First-principles data

With PBEsol on HSE06 geometries, we obtain for Hg substituting for Si in 4H-silicon carbide (4H polytype, charge -1, spin 1/2, on the hexagonal site of Si, about C1 symmetry, nucleus: Si with 4 C at 1.85 to 1.89 Å, 1.85 Å from the atom with the most spin) (remark: rough, as it's sensitive to the k-mesh; the isotropic part lacks core polarization) a ²⁹Si isotropic hyperfine coupling constant of 15.6 MHz and a b(²⁹Si) (A∥ = a + 2b) of -1.13 MHz.
With r2SCAN+rVV10, we obtain for a vacuum-separated HfO2 (101) slab containing 8 cation planes and constructed from the non-centrosymmetric orthorhombic structure (space group Pca2_1) (polar axis ∥ c, biaxial strain ε = +1.5%, uncapped) (remark: not checked against measurements; it may have no barrier to the lower form; only metastable; the k-mesh can miss a band edge) an ionization energy at the positive polar face of 5.13 eV, a P− surface electron affinity of 3.45 eV and a calculated VBM–CBM gap (counting any surface states) of 3.3 eV.
Calculations on an In atom (bonded to 5 O; 3.89 Å from the defect) at an O vacancy holding two H (charge 0; as two H on metals; the missing O was bonded to 2 In, 1 Ga and 1 Zn; nearest metals Zn at 1.7 Å, Ga at 2.0 Å, In at 2.8 Å, In at 2.8 Å and In at 3.2 Å) in amorphous 3:2:1 indium-gallium-zinc oxide with DFT (r2SCAN) (remark: such values missed their lab check, which had only other elements; a learned potential made the glass; includes a lasting rearrangement of the glass) yield a C_Q(¹¹⁵In) of 270 MHz and a η (EFG) of 0.65.
With r2SCAN+rVV10, we obtain for atomic H adsorbed on amorphous Si3N4 with 4.3 NH2 and 4.3 NH per nm² (coverage of 0.86 × 10¹⁴ cm⁻²) (remark: a self-trapped state could be lower; one small patch, and a learned potential made the glass; the surface is metastable, as it has a lower form) a shortest H_ads–N_surf bond distance of 1.04 Å.
Calculations on the second intermediate of Si–N bond hydrolysis assisted by H3PO4 in Si(OH)3–N(CH3)SiH3 (SiCN cluster model) in aqueous solution (3 further explicit waters, etchant at 1 mol/L, associative path; at this point: adduct) with ωB97M-V/SMD//B3LYP-D4 yield a Si(central)–N(leaving) Wiberg index of 0.41, an intrinsic atomic orbital partial charge on the central silicon atom of 1.85 e and an IAO atomic charge on the departing N atom of -0.78 e.
With LDA on r2SCAN+rVV10 geometries, we obtain for the 180° domain wall on (010) in polar orthorhombic (Pca21) ZrO2 (same tetragonal pattern in both domains, no polar-layer offset, 0% strain along a and +3% along b, both perpendicular to the polarization) (remark: not checked against measurements; may be far too low, as this method favours a form midway through the step) a rigid-wall hopping barrier for one step, O staying in its cation tetrahedron of 40.4 mJ/m².
With optB86b-vdW on r2SCAN geometries, we obtain for Os substituting for Al in IrAl intermetallic (Pm-3m) (remark: not checked against measurements) a solution energy of Os relative to bulk Os and bulk Al of 4.66 eV.
Calculations on the Ga vacancy paired with S substituting for As in gallium arsenide (GaAs) (charge -1, spin 1/2, about Cs symmetry, nucleus: Ga with 4 As at 2.46 to 2.50 Å, 2.47 Å from the atom with the most spin, mean of 2 alike) with r2SCAN on HSE06 geometries (remark: the isotropic part lacks core polarization; in a test radical the isotropic part was over 25% off the all-electron value) yield a gallium-69 contact hyperfine constant of 29.9 MHz and a ⁶⁹Ga anisotropic hyperfine parameter b (A∥ = a + 2b) of 10.1 MHz.
Calculations on N substituting for O in HZO (HfZrO4) (Pc) (O site, 2 Hf + 2 Zr neighbours at a mean 2.19 Å, net moment 0 μB at charge +5 and 1 μB at charge +4, metastable form at charge +5) with DD-r2SCAN + one-dimensional multiphonon theory with HSE06 coupling (remark: it has rearranged away from the named sites; a lower electronic state was found; one charge is never the lowest (negative U); an unsure charge correction; a lower structure may be missing; the host also self-traps holes; the repulsion is overstated; such values missed their lab check badly, and real capture can be far faster) yield a hole capture cross section by direct multiphonon emission at 300 K for the defect in charge state +4 of 2.7e-22 cm².
Calculations on an ordered monolayer of the carboxylic acid C12H25NO2 (R-COOH → RCOO* + ½ H2, R = 11-aminoundecyl) on bare Ru(0001) (5.29 molecules per nm², 1 per cell) with rev-vdW-DF2 yield a number of tail bonds in the gauche conformation of 0 per cell, an average number of bonds formed with the substrate of 2 per molecule and an average O(molecule)–Ru(surface) bond distance of 2.10 Å.
Calculations on the short-circuited TiC(111)/wz-ZnO(0001)/TiC(111) heterostructure with each electrode terminated by its C plane (8 cation monolayers, single-domain state, abrupt contacts to rs-TiC strained onto the film) with r2SCAN+rVV10 (remark: not checked against measurements) yield a second in-plane principal strain ε_2 of the electrode lattice-matched to the film (tension positive) of 5.7 % and a maximum principal strain of the electrode matched to the film (tensile positive) of 5.7 %.
With hybrid DFT (HSE06), we obtain for B substituting for Si paired with Al substituting for Si in sinoite (disilicon dinitride oxide) (charge +1, spin 3/2, about C1 symmetry, nucleus: N with 2 Si at 1.77 Å and 1 Al at 1.90 Å, 2.99 Å from the atom with the most spin) an a_iso(¹⁴N) of 7.96 MHz, a ¹⁴N dipolar HFCC A_dip (A∥ = A_iso + 2A_dip) of 12.1 MHz, a ¹⁴N nuclear quadrupole coupling constant of 4.56 MHz, a quadrupole asymmetry parameter of 0.34, an integrated spin magnetization in the atom's Voronoi volume of 0.767 electrons and a s-orbital spin population in the atom's PAW sphere of 0.018 electrons.
With rev-vdW-DF2, we obtain for a bilayer of GaSe-type Ga2SSe (S-Ga-Ga-Se from the bottom) on H-MoTe2 in AbA CaaC stacking (registry given bottom first, anions in caps, strained to a shared lattice constant a) (remark: not checked against measurements; sensitive to the choice of valence shells) an energy relative to AbA BccB stacking of 13.17 meV per unit cell and an interlayer spacing d (between the facing atomic planes) of 3.344 Å.
Calculations on a C atom (in C10H14CuO4; bonded to H, 2 C and Cu) of the adsorbed product of the step Cu(acac)2 → Cu(acac)* + acac* on pristine copper (111) substrate (coverage 1.14 × 10¹⁴ cm⁻²) with r2SCAN on r2SCAN+rVV10 geometries (remark: the product may have lower forms) yield a net Bader charge of the carbon atom in the ground state of -0.12 e, a C Bader charge (core-hole state, incl. hole charge) of -1.25 e and a number of electrons gained by the adsorbate on core-hole formation from Bader analysis, which overestimates the charge transfer of 0.68.
With hybrid DFT (HSE06), we obtain for missing N atom near the interface of a SiO2 film on GaN(1-100) (1.7 Å into the GaN from interface 1, at a site bonded to 4 Ga, Fermi level at the VBM of GaN, against N2 molecules) (remark: one site in one model; not checked against measurements) a formation energy for a defect charge of 0 of 3.56 eV, a formation energy for a defect charge of -2 of 10.81 eV and a formation energy for a defect charge of -3 of 15.32 eV.
Calculations on the aqueous equilibrium [Hg(H2O)6]²⁺ + C5H7O2⁻ ⇌ [Hg(C5H7O2)(H2O)3]⁺ + 3 H2O (ligand, in any protonation state: acetylacetonate) with r2SCAN-D4/SMD//B3LYP-D4 with 12 explicit outer waters (remark: the same calculation in ωB97M-V/SMD missed its lab check; the method's mean absolute error on like measurements is 2.9 log units) yield a log10 of the stability constant at 25 °C of 12.4.
With transition-state theory with Eckart tunneling on r2SCAN-D4//ωB97X-D3(BJ), we obtain for TaI5 + PH3 → Ta(PH2)I4 + HI (gas-phase protonolysis) (remark: the same calculation in ωB97M-V missed its lab check on rates) a log₁₀[k_∞(100 °C)/(cm³ molec⁻¹ s⁻¹)] of -23.0, a log₁₀[k_∞(200 °C)/(cm³ molec⁻¹ s⁻¹)] of -21.0, a log₁₀[k_∞(300 °C)/(cm³ molec⁻¹ s⁻¹)] of -19.6 and a log₁₀[k_∞(400 °C)/(cm³ molec⁻¹ s⁻¹)] of -18.6.
With HISS + one-dimensional multiphonon theory with HSE06 coupling, we obtain for Co substituting for Al in α-alumina (spin state with total moment 2 μB for defect charge 0 and 3 μB for defect charge -1, metastable form of the defect at charge 0) (remark: a lower electronic state was found; from an extrapolated curve; other routes probably dominate; such values missed their lab check badly, and real capture can be far faster) a hole capture cross section by direct multiphonon emission at 300 K for the defect in charge state -1 of 1.1e-19 cm².
Calculations on the band of the wag of BH2 bonded to Si (one mode per cell) at the reacting site after the step BH3(g) → BH2* + H* (at two neighbouring top atoms (bare Si and bare Si)) on Si(111) slab with H atoms on the remaining surface sites (1.2 nm² supercell) with r2SCAN+rVV10 (remark: the product may have lower forms) yield a harmonic vibrational wavenumber ν̃ of 878 1/cm and a harmonic frequency with H replaced by D of 699 1/cm.
Calculations on the aqueous oxidation of the Si-Sb bond of SiF3-SbH2 (a cluster model of antimony-doped silicon) by H2O2 (microsolvated by 3 additional H2O, c(etchant) = 1 mol/L, oxidation in multiple steps) with ωB97M-V/SMD//B3LYP-D4 (remark: this method missed its lab check) yield a gas-phase electronic contribution to ΔG‡ at 25 °C of -18.2 kJ/mol, an implicit solvation contribution to the free energy barrier at 25 °C of 25.3 kJ/mol, a zero-point vibrational energy (ZPVE) contribution to the Gibbs energy of activation at 25 °C of -0.5 kJ/mol, a thermal enthalpy term ΔH‡_therm of the Gibbs energy of activation at 25 °C of -0.8 kJ/mol and an entropic barrier −TΔS‡ at 25 °C of 54.3 kJ/mol.
With LAK on r2SCAN geometries, we obtain for a Ga atom (bonded to 4 O; 3.60 Å from the defect) at an O vacancy (charge 0; the missing O was bonded to 2 Ga and 1 Zn; nearest metals Ga at 1.6 Å, Ga at 1.8 Å, Zn at 2.5 Å, Zn at 3.0 Å and Zn at 3.4 Å) in amorphous oxide of Ga and Zn in the atomic ratio 1:5 (remark: such values missed their lab check; a learned potential made the glass) a nuclear quadrupole coupling constant C_Q of ⁷¹Ga of -15.4 MHz.
With DFT (PBEsol), we obtain for substitutional Y on the Ta site at the 1/2⟨111⟩ 71° mixed dislocation in tantalum (Ta) (Im-3m) (b = 1/2⟨111⟩, line direction ⟨111⟩, slip plane (110), defect spacing of 8.5 Å along the line) (remark: the same calculation in r2SCAN missed its lab check) a segregation energy to the dislocation, sign chosen so that positive means attraction of 1.09 eV.
Calculations on Zn substituting for Ga paired with Sc substituting for Ga in gallium nitride (GaN) (charge 0, spin 1/2, about Cs symmetry, nucleus: Ga with 4 N at 1.93 to 1.96 Å, 1.95 Å from the atom with the most spin) with r2SCAN on HSE06 geometries yield a C_Q(⁶⁹Ga) of 11.4 MHz and an integrated spin magnetization in the atom's Voronoi volume of -0.005 electrons.
Calculations on Si2H6* → 2 SiH3* on F-precovered Mo(321) (10.8 F/nm²) (1.11 nm² surface supercell) with rev-vdW-DF2 (remark: not checked against measurements; an adsorbate has partly split; an adsorbed state may be short-lived; it may split as it lands; the layer rearranges into a higher form than its reference, and a lower one may exist) yield a Δ_rE for separately adsorbed species of -0.37 eV.